First-principles data

Al1 Os1 in Pm-3m, unsupported (111) film with a thickness of 0.78 nm, made, 9 atomic layers, Al-terminated on both sides, T = 300 K, transport along [10-1] | r2SCAN (remark: not checked against measurements) | Sharvin conductance per unit width with EF shifted by -0.2 eV: 8.22 G₀/nm | Sharvin conductance per unit width with EF shifted by -0.1 eV: 6.46 G₀/nm | Sharvin conductance per unit width with EF shifted by +0.1 eV: 7.77 G₀/nm | Sharvin conductance per unit width with EF shifted by +0.2 eV: 7.42 G₀/nm
monoclinic zirconia, vacancy-calcium pair (V_O–Ca_Zr), charge -1, spin 1/2, on the O site with 3 Zr at a mean 2.09 Å, about C1 symmetry, nucleus: Ca with 6 O at 2.19 to 2.36 Å, part of the defect, 4.06 Å from the atom with the most spin | DD-PBE0 on HSE06 geometries | ⁴³Ca quadrupolar coupling constant CQ: -4.80 MHz | integrated spin magnetization in the atom's Voronoi volume: 0.108 electrons
GaAs in F-43m, Zn on Ga's site at the As core of the Lomer edge dislocation, Burgers vector 1/2⟨110⟩, line along ⟨110⟩, glide plane (001), core structure: 5/7 ring, one defect per 16.0 Å of line | HSE06 on r2SCAN geometries (remark: the same calculation in r2SCAN missed its lab check in Si; includes the potential of a charged line, which depends on the cell; the crystal between the cell's cores is strongly sheared) | dislocation binding energy for a Fermi level 0.28 eV above the valence band maximum, positive if attractive: 0.79 eV | dislocation binding energy for a Fermi level 0.69 eV above the valence band maximum, positive if attractive: 0.79 eV
β-Si3N4(10-10) with 4.5 NH2 and 4.5 NH per nm², after adsorbing 6.0 HCl per nm², 1.32 nm² cell | r2SCAN+rVV10 | mean Bader charge (added Cl held by hydrogen bonds alone): -0.79 e